DFT results

We ran HSE06 on Mn2Ba3As2Te2 (space group I4/mmm) and found that its calculated energy gap including spin-orbit interaction is 1.43 eV, its crystallographic density Dx is 5.67 g/cm3 and its signed distance to the hull of all other phases (positive above) is 76 meV atom⁻¹.
We ran r2SCAN's bands with HSE06's correction to the gap (with spin-orbit coupling) on Cs4SnTe4 (space group I-42m) (temperature: 300, carriers: electrons, doping: 19) and found that its calculated energy gap including spin-orbit interaction is 2.27 eV.
We ran HSE06 on AgAs15O40 (space group C2) and found that its calculated energy gap including spin-orbit interaction is 2.06 eV.
When K3Mg4Ga4(NO)F24·H2O (space group P1) is calculated with HSE06, the calculated energy gap including spin-orbit interaction is 3.29 eV.